First-principles data

Task: estimate the HSE06 hybrid DFT result for SrSbAs (space group P3m1, trigonal).
Answer: DOS within ~0.2 eV of E$_{F}$ 0.203 states/eV per atom

Q: What does HSEsol give for CsCl-type MnRh?
A: The DOS within ~0.2 eV of E$_{F}$ is 0.703 states/eV per atom, the spin polarisation in the vicinity of the Fermi level is 46.71 % and the maximum local spin moment is 4.153 μ_B.
Measurements on MnRh (tetragonal CuAu (L1_0) type, P4/mmm) find an ordered moment of 2.3 μB (for Mn, 77 K, neutron diffraction).

Q: What does PBEsol+SOC give for PdNiO$_{2}$ (space group R$\bar{3}$m, rhombohedral)?
A: The DOS within ~0.2 eV of E$_{F}$ is 0.636 states/eV per atom.

Task: estimate the r2SCAN meta-GGA result for Al$_{4}$NAs$_{3}$ (space group Amm2, orthorhombic) (remark: doubtful: the average over energy may be far from the value at the Fermi level itself, and can even change the other way).
Answer: DOS within ~0.2 eV of E$_{F}$ 0.076 states/eV per atom

Q: What does DFT (PBEsol) give for Zn2Sn2SeTe3 (space group R3m)?
A: The DOS within ~0.2 eV of E$_{F}$ is 0.176 states/eV per atom.

Task: estimate the r2SCAN meta-GGA result for Mn$_{2}$FeIn (space group F$\bar{4}$3m, cubic) (remark: not the ground state).
Answer: DOS within ~0.2 eV of E$_{F}$ 1.000 states/eV per atom, mean Fermi velocity ⟨v$_{F}$⟩ 3.018 10⁵ m/s, spin polarisation in the vicinity of the Fermi level -67.25 % and maximum local spin moment 3.868 μ_B

Task: estimate the HSE06 hybrid DFT result for InGa$_{3}$NAs$_{3}$ (space group Amm2, orthorhombic).
Answer: DOS within ~0.2 eV of E$_{F}$ 0.131 states/eV per atom

Q: What does r2SCAN meta-GGA give for TiVRu$_{2}$Si$_{4}$ (space group P4/mmm, tetragonal) (on the lattice of TiVNi2Si4)?
A: The DOS within ~0.2 eV of E$_{F}$ is 0.589 states/eV per atom, the spin polarisation in the vicinity of the Fermi level is 10.43 % and the maximum local spin moment is 1.036 μ_B.